Calculated properties

With PET-OMat-S (machine-learned potential), we obtain for TaPt₄Ni₄ (No. 139) a lowest optical-branch frequency at the BZ center (negative for an imaginary mode) of 67.93 cm⁻¹.